ZrTa$_{3}$Si$_{2}$C$_{6}$ (space group P3m1, no. 156) | HSEsol | calculated E$_{g}$ 0.00 eV
ZnInGaSnN$_{4}$ (space group Pm, no. 6) | AM05 | calculated E$_{g}$ 0.00 eV
ZnNbF$_{6}$ (space group Fm$\bar{3}$m, no. 225), -1.5% biaxial strain in the (001) plane | rSCAN | calculated E$_{g}$ 0.00 eV
NbMoSe$_{4}$ (space group P$\bar{3}$m1, no. 164), +0.75% uniaxial strain along [11-20] | HSE06+D3(BJ) | calculated E$_{g}$ 0.00 eV
ZnAs2Te (space group R3m), +1% biaxial strain in the (0001) plane | r²SCAN+D4 | calculated E$_{g}$ 0.56 eV
Cs4Tl4Te4SeS (space group P-1), -2.25% biaxial strain in the (001) plane | hybrid DFT (HSE06) | calculated E$_{g}$ 0.00 eV
SrMg$_{6}$Zn$_{4}$ (space group P$\bar{6}$m2, no. 187) | DFT (LDA) | calculated E$_{g}$ 0.00 eV
Mn$_{2}$CoSn (space group F$\bar{4}$3m, no. 216) | DFT (LDA) | calculated E$_{g}$ 0.00 eV
Au$_{4}$CuSn$_{4}$ (space group I$\bar{4}$2m, no. 121) | HSEsol | calculated E$_{g}$ 0.00 eV
AuGaS$_{2}$ (space group I$\bar{4}$2d, no. 122) | DFT (r2SCAN) (remark: doubtful: two programs disagree under PBEsol) | calculated E$_{g}$ 0.34 eV
In$_{5}$AlN$_{3}$Sb$_{3}$ (space group P3m1, no. 156) | DFT (PBEsol) | calculated E$_{g}$ 0.00 eV
ReMo3S6Te2 (space group Cm, No. 8), under 4 GPa pressure | rev-vdW-DF2 | calculated E$_{g}$ 0.00 eV